Calculated properties

formula; space group; method; result
Na₃LiSe₂; P4̄m2; r2SCAN meta-GGA; "electrons per atom (filled shells, Se 4p) 5.4; band centre from the valence band top (filled shells, Se 4p) -0.75 eV"
KNaBa₂I₆; R3; r²SCAN+rVV10; "electrons per atom (filled shells, K 3p) 6.0; band centre from the valence band top (filled shells, K 3p) -12.28 eV; electrons per atom (filled shells, Ba 5p) 6.0; band centre from the valence band top (filled shells, Ba 5p) -11.98 eV; electrons per atom (filled shells, I 5p) 5.8; band centre from the valence band top (filled shells, I 5p) -0.75 eV"